Simulation summary

Cu2GaAlO4 in Pmma, no. 51, neutral interstitial fluorine, 32 atoms per supercell, pure elements as reference
functional: r2SCAN meta-GGA
formation energy: -1.83 eV

MgSiPAs in Cc, no. 9
functional: HISS
calculated band gap: 2.14 eV

cubic lanthana in Ia-3, no. 206, substitutional lead impurity at the lanthanum site (site 1 of 2), on 1 of 16 sublattice sites
functional: r2SCAN meta-GGA
remark: doubtful: it includes the strain energy of another functional's geometry
substitution energy: 7.29 eV

LiFePb2O6 in C2/c, (001) surface, 8.5 Å film
functional: r2SCAN meta-GGA
remark: not the ground state
mean distance to the nearest neighbour: 1.924 Å
distance between the film's outermost nuclei: 7.201 Å
shortest distance between two atoms: 1.756 Å

Hf4Ta4MnRu7 in P-43m, no. 215
functional: SevenNet-l3i5 (machine-learned potential)
volume: 16.4 Å³/atom

CoPtF6 in R-3, no. 148
functional: PBEsol+DMFT
largest lasting moment of a d shell in the paramagnet: 2.894 μB
largest instantaneous moment of a d shell: 2.916 μB

TiVRhGa in F-43m, (110) surface, 10.8 Å film
functional: DFT-LDA
density of states within about 0.2 eV of the Fermi level: 0.795 states/eV per atom
spin polarisation near the Fermi level: 17.91 %
largest spin moment on one atom: 1.906 μB

CoPd2Al3 in P4/mmm, no. 123
functional: PET-OMat-S (machine-learned potential)
formation energy: -0.76 eV/atom

(0 1 0) double perovskite La2ZnRhO6 surface, film 8.5 angstroms in thickness
functional: r2SCAN meta-GGA
mean distance to the nearest neighbour: 2.049 Å
distance between the film's outermost nuclei: 7.598 Å
shortest distance between two atoms: 1.914 Å

RhCoCu2Al6 in P3m1, no. 156, neutral cobalt-on-aluminum antisite defect (next to 6 Al, 4 Cu and 1 Rh), 30-atom supercell
functional: OFR2
density of states within about 0.4 eV of the Fermi level: 0.429 states/eV per atom
spin polarisation near the Fermi level: -6.22 %
net spin moment of the cell: 1.857 μB
largest spin moment on one atom: 1.666 μB

HgIn4P4S in R3m, no. 160, substitutional selenium impurity at the sulfur site, on 1 of 4 sublattice sites
functional: r2SCAN+D3(BJ)-ATM
substitution energy: 0.15 eV

(1 0 0) ScNi2Ge2 surface in I4/mmm, no. 139, film 5.8 angstroms in thickness
functional: r2SCAN meta-GGA
mean distance to the nearest neighbour: 2.387 Å
distance between the film's outermost nuclei: 4.342 Å
shortest distance between two atoms: 2.233 Å

AlSe (aluminum monoselenide) in Cmcm, no. 63
functional: r2SCAN+D3(BJ)
lattice constant a: 3.741 Å
lattice constant b: 6.475 Å
lattice constant c: 16.45 Å
density: 3.533 g/cm³
mean distance to the nearest neighbour: 2.441 Å
mean distance from Al to its 4 nearest neighbours: 2.474 Å

(0 1 0) Ta3W2Mo3 surface in Immm, no. 71, film 4.5 angstroms in thickness
functional: GGA-PBEsol
surface energy: 3.16 J/m2

Al2YBiO6 in Cm, no. 8
functional: SevenNet-0 (machine-learned potential)
shear modulus (Hill average): 39.59 GPa
Young's modulus (Hill average): 105.5 GPa
highest zone-centre vibration of the computed cell: 636.8 cm⁻¹
Poisson's ratio (Hill average): 0.333
longitudinal speed of sound in a polycrystal: 5.059 km/s
transverse speed of sound in a polycrystal: 2.531 km/s

VW2Si6 in C222, no. 21
functional: GGA-PBEsol
lowest optical phonon at the zone centre (negative if imaginary): 151.1 cm⁻¹

A15 Cr3Pt, substitutional rhenium impurity at the platinum site, with 12.5% rhenium
functional: r2SCAN+SOC
density of states within about 0.4 eV of the Fermi level: 1.241 states/eV per atom

Ca3Mg2NbO6 in C2, no. 5
functional: LDA (VWN)
density of states within about 0.4 eV of the Fermi level: 0.445 states/eV per atom

(1 1 0) PdAl4Si surface in I41/amd, no. 141, film 6.3 angstroms in thickness
functional: r2SCAN meta-GGA
mean distance to the nearest neighbour: 2.512 Å
distance between the film's outermost nuclei: 4.351 Å
shortest distance between two atoms: 2.481 Å

MnNi3TeSe3 in R3m, no. 160
functional: DFT-LDA
remark: doubtful: it includes the strain energy of another functional's geometry
energy of mixing from MnNi3Se4 and MnNi3Te4 in the P-43m structure: 0.642 meV/atom

CaP (calcium monophosphide) in P-62m, no. 189, substitutional lead impurity at the phosphorus site (site 1 of 2), on 1 of 18 sublattice sites
functional: r2SCAN+rVV10
substitution energy: 2.61 eV

Cs4Sb2O5 in Cm, no. 8, neutral vacant antimony site (site 2 of 2), 44 atoms per supercell, pure elements as reference
functional: GGA-PBEsol
formation energy: 7.26 eV

CuAg2O in C2/m, no. 12
functional: MACE-MPA-0 (machine-learned potential)
bulk modulus: 94 GPa

LaAlTa2O8 in Cm
functional: HSE06 hybrid DFT
formation energy: -3.11 eV/atom